Computed values

formula; symmetry; case; theory; remark; magnetization M [Bohr magnetons per atom]
TiNiCuAl; P4mm; (001) in-plane biaxial strain of -1.2%; WC; -; 0.1
Fe2PCl; -; nanosheet, uniaxial Δa/a0 = +0.5%, with a the shortest lattice vector; DFT (PBEsol); doubtful: the cells may differ in a second way, such as a distortion that only some of them made, so their differences needn't come from the stated change; 1.1
AlB2-type chromium diboride; -; -; RPBE; -; 0.3
HfVS4; -; nanosheet, uniaxial strain εyy = -1.6%, y in-plane and ⊥ shortest lattice vector; DFT (LDA); -; 0.1
H2MnFeO4; Pmc2_1; -1.5% uniaxial strain parallel to [010]; DFT (PBEsol); -; 0.1
Mn2SeO4; Fddd; -; PBE+U; -; 0.0
V2SSe2; P-3m1; at 2 GPa; rSCAN; doubtful: the run may have ended in a false, metastable or unconverged electronic or spin state; 0.8
Fe4Co3Ni; Pmm2; (010) in-plane biaxial strain of -2%; DFT (PBEsol); doubtful; 0.9
MnFePtPd9; P3m1; fixed MnFePtNi9 cell; DFT (PBE); -; 0.7
iron(II) sulfide (FeS); P4/nmm; -; optB88-vdW; "not the ground state; doubtful: it relaxed to a cell whose proportions differ from the given one's by over 8%"; 0.7
Mo3Fe3Sn2; Amm2; +2.4% uniaxial strain along [001]; DFT (PBE); -; 0.9
MoReSe4; P-6m2; -; DFT (r2SCAN); -; 0.2
Co5MnO12; C2/m; -; DFT (r2SCAN); -; 0.4
Li4Fe3NiO8; R-3m; -; DFT (LDA); -; 0.3
KVOS; Pmm2; fixed KVOSe cell; DFT (PBEsol); -; 0.5
NbV3O8; Cmmm; -; DFT (PBE); -; 0.3